Simulation summary

1. BiSbSe3 [R3m], two-dimensional (2D) nanosheet, 2L: PBE+D3(BJ) (remark: doubtful) E_vac − E_CBM 5.05 eV
2. molybdenum(IV) telluride (MoTe2), neutral point defect Va_{Te} in a sheet, 36-atom simulation cell: HSE06 (remark: doubtful) E_vac − E_CBM 3.83 eV
3. ScInN2(110) slab [P4/mmm], 4.6 Å thick film: PBE E_vac − E_CBM 3.71 eV
4. CsRbCu2O4 [Amm2], (010) surface, 7.6 Å film: PBEsol E_vac − E_CBM 3.42 eV
5. 2H β-gallium(II) selenide, two-dimensional (2D) nanosheet, 4L: HSE06@PBE E_vac − E_CBM 3.74 eV [measured: GaSe (phase not stated): electron affinity = 3.35 eV]
6. Si4C3Ge [Cm], (010) surface, 6.4 Å film: revPBE E_vac − E_CBM 4.09 eV
7. Sc2CSe [R3m], (11-20) surface, 5.7 Å film: PBE0 E_vac − E_CBM 2.22 eV
8. Hg3O2Cl2(001) slab [P21/c], 6.4 Å thick film: PBE+D4 (remark: doubtful: the cells may differ in a second way, such as a distortion that only some of them made, so their differences needn't come from the stated change) E_vac − E_CBM 4.36 eV
9. zinc-blende CdSe [F-43m], (110) surface, 12.9 Å film: PBE E_vac − E_CBM 4.61 eV [measured: CdSe (wurtzite, P63mc): electron affinity = 4.95 eV (300 K)]
10. Al2TeSe, two-dimensional (2D) nanosheet: HSE06@PBE E_vac − E_CBM 3.40 eV
11. InAlN2(11-20) slab [P3m1], 5.0 Å thick film: PBE E_vac − E_CBM 4.21 eV
12. BaPbSn2O6(100) slab [I-42m], 5.8 Å thick film: PBEsol E_vac − E_CBM 3.05 eV